First-principles data

At the LAK level, Al6P5As (Pmm2) shows a hole effective mass (harmonic mean over directions) of 0.456 m0. At the DFT-r2SCAN level, PNSe (I212121) shows a hole effective mass (harmonic mean over directions) of 0.910 m0.